Computed values

Zr (P6₃/mmc, No. 194), interstitial N atom, ground-state configuration, N adjacent to 6 Zr, N₂ gas as the N reservoir | r²SCAN+rVV10 on rescaled r²SCAN geometries (remark: the same calculation in r2SCAN missed its lab check on heats of solution) | solution energy E_sol excluding zero-point energy: -4.29 eV | ZPE-corrected solution energy (ZPE from r2SCAN): -4.28 eV
organosilicate glass (SiCOH) with two methyl groups to three Si (modelled as Si27C18O45H54), one H2 molecule, at one cell's lowest site, centred 2.83 Å from the nearest atom of the undisturbed glass, closest contact H to H 2.81 Å | rev-vdW-DF2 on r²SCAN+rVV10 geometries (remark: not checked against measurements; the glass is a bond-switching model) | solution energy (relative to the free gas, negative if bound): -0.16 eV
WSi2 (I4/mmm), Pt on Si's site, rich limits set by the pure elements or spontaneous vacancies, ignoring other compounds | RPBE on r²SCAN geometries (remark: not checked against measurements; may not be converged with the cell's size) | E_sol(Pt), W-rich, μ_Pt = E_bulk(Pt): 1.22 eV | E_sol(Pt), Si-rich, μ_Pt = E_bulk(Pt): 1.68 eV
non-crystalline HfO₂, one N2 molecule, lowest-energy site in one cell, centered 1.79 Å from the nearest atom of the pristine glass, shortest contact N–O 2.26 Å | rev-vdW-DF2 on r²SCAN+rVV10 geometries (remark: not checked against measurements; a learned potential made the glass; bonds of the glass change; for the intact gas, which may also react with the glass) | solution energy (relative to the free gas, negative if bound): 2.15 eV
amorphous silicon oxycarbide with 9% C and no H (modelled as Si42C10O64), one HCl molecule, at one cell's lowest site, centred 3.16 Å from the nearest atom of the undisturbed glass, closest contact H to O 1.96 Å | rev-vdW-DF2 on r²SCAN+rVV10 geometries (remark: not checked against measurements; the glass is a bond-switching model; for the intact gas, which may also react with the glass) | solution energy (relative to the free gas, negative if bound): -0.41 eV
TiTaN2 (I41/amd), interstitial Co, an ordered alloy | optB86b-vdW on r²SCAN geometries (remark: not checked against measurements) | impurity formation energy of Co with μ_Co = E_bulk(Co): 5.46 eV
Ti2AlC (P63/mmc), Mo on Al's site | optB86b-vdW on r²SCAN geometries (remark: not checked against measurements) | dissolution energy of Mo with elemental bulk Mo and Al as reference states: 2.05 eV
IrAl (Pm3̄m, No. 221), interstitial Cl atom, lowest-energy site, Cl coordinated by 2 Al and 2 Ir, relative to gas-phase Cl₂ | PBEsol on rescaled r²SCAN geometries (remark: not checked against measurements; the real crystal is probably full of vacancies, unlike this ideal one; the small cell strains the interstitial, raising its energy) | solution energy E_sol excluding zero-point energy: 7.79 eV | ZPE-corrected solution energy (ZPE from r2SCAN): 7.85 eV
Ti₂N (P4₂/mnm, No. 136), interstitial Sn atom | RPBE on r²SCAN geometries (remark: not checked against measurements) | impurity formation energy of Sn with μ_Sn = E_bulk(Sn): 6.12 eV
RuAl (Pm3̄m, No. 221), V_Al–Cl complex, Cl coordination: 8 Ru + 6 Al, incl. E_f of the Al vacancy, μ_Cl from Cl₂(g), μ_Al from elemental Al | RPBE on rescaled r²SCAN geometries (remark: not checked against measurements) | solution energy E_sol excluding zero-point energy: 4.56 eV | ZPE-corrected solution energy (ZPE from r2SCAN): 4.57 eV
PtAl₂ (Fm3̄m, No. 225), V_Al–O complex, O–Al coordination number 3, V_Al rearranged to V_Pt + Pt_Al, vacancy E_f included, reference states: O₂(g) and elemental Al | r²SCAN+rVV10 on rescaled r²SCAN geometries (remark: not checked against measurements) | solution energy E_sol excluding zero-point energy: -0.30 eV | ZPE-corrected solution energy (ZPE from r2SCAN): -0.28 eV
La interstitial in hydrogenated amorphous silicon carbonitride (a-SiCN:H, 39 at.% H), in charge state +2, E_F = (E_VBM + E_CBM)/2, averaged over the most favourable site per cell | r²SCAN+rVV10 on r²SCAN geometries (remark: not checked against measurements; the glass is a bond-switching model; the glass settled further in some cells) | E_sol vs. bulk La: 0.92 eV | solution energy referenced to the isolated La atom: -3.29 eV
interstitial Bi solute atom in organically modified silicate glass (SiCOH) with two methyl groups to every three Si, net charge 0, mean of per-cell minimum-energy sites | r²SCAN+rVV10 on r²SCAN geometries (remark: not checked against measurements; the glass is a bond-switching model) | E_sol vs. bulk Bi: 2.22 eV | solution energy referenced to the isolated Bi atom: -0.32 eV
Ti (P63/mmc), interstitial F, most stable site, F next to 6 Ti, F taken from F2 gas | r²SCAN+rVV10 on rescaled r²SCAN geometries (remark: not checked against measurements) | solution energy E_sol excluding zero-point energy: -4.07 eV | ZPE-corrected solution energy (ZPE from r2SCAN): -4.04 eV
TiAl (P4/mmm, No. 123), V_Ti–O complex, O coordination: 2 Al + 3 Ti, incl. E_f of the Ti vacancy, μ_O from O₂(g), μ_Ti from elemental Ti | r²SCAN (remark: not checked against measurements; run without spin, though r2SCAN would give the crystal moments) | solution energy E_sol excluding zero-point energy: -2.09 eV | ZPE-corrected solution energy: -2.07 eV
Ti₂AlN (P6₃/mmc, No. 194), Si on the N site | PBEsol on r²SCAN geometries (remark: not checked against measurements) | defect formation energy of dissolved Si, chemical potentials set by bulk Si and N₂: 5.81 eV